| compound | symmetry | case | functional | mean outward displacement of first-shell atoms from the defect site [Å] | largest host-atom relaxation distance [Å] |
|---|---|---|---|---|---|
| ordered Ta$_{0.4}$Nb$_{0.6}$Ru | P2/m | neutral point defect V$_{Ta}$, 30-atom host supercell | DFT (r2SCAN) | 0.034 | 0.350 |